Computed values

According to DFT-r2SCAN, monoclinic Hg$_{3}$Sn$_{3}$Se$_{4}$Te$_{2}$ [C2/m] has a calculated E$_{g}$ of 0.0 eV. According to AM05, tetragonal Hf$_{2}$Cu$_{2}$GeSiAs$_{2}$ [P-4m2] has an average volume per atom of 16 A^3/atom. According to SCC-DFTB+LJ (tight binding), monoclinic C$_{18}$H$_{16}$S$_{2}$ [P2$_{1}$/c] (at 4.5 GPa) (remark: doubtful) has an electron effective mass m* of 5.00 m_0. According to GW (G0W0 from r²SCAN), monoclinic K$_{4}$CuAgSbBi [Cm] (+0.5% uniaxial strain along [001]) has a calculated E$_{g}$ of 1.7 eV.